* NV⁻ in 3C-SiC with cap Ge+Ge and back C at (−2, −2, +0.5)% strain: ΔSCF r²SCAN with transition dipole from the orbitals inverse radiative decay rate 37.6 ns